| Formula | Space group | System | Theory | Surface energy γ [J/m²] |
|---|---|---|---|---|
| tetragonal B2 Hf1 Ni2(100) slab | I4/mmm | film 6.8 angstroms in thickness | PBEsol | 3.39 |